DFT results

formula	symmetry	theory	result
Rh4Sb12Sr	Im-3, cubic	r2SCAN	DOS at E_F 0.49 per eV per atom
Ge2La2Pd	C2/m, monoclinic	r2SCAN	elastic constant C44 34.1 GPa; elastic constant C55 43.2 GPa; elastic constant C66 30.0 GPa; elastic constant C15 -4.9 GPa; elastic constant C25 -7.1 GPa; elastic constant C35 -18.7 GPa
Be26LaU	F432, cubic	r2SCAN	ħω_p 3.14 eV; root-mean-square Fermi velocity 4.42 ×10⁵ m/s; ρ_0λ product 24.4 ×10⁻¹⁶ Ω m²; transport spin polarization -41 %
Mn3O(SeO3)3	C2/m	r2SCAN+U	ħω_p 0.24 eV; root-mean-square Fermi velocity 0.94 ×10⁵ m/s; minimum unscreened plasma frequency 0.14 eV; largest principal plasma frequency 0.32 eV; ρ_0λ along the best axis 646 ×10⁻¹⁶ Ω m²; transport spin polarization 85 %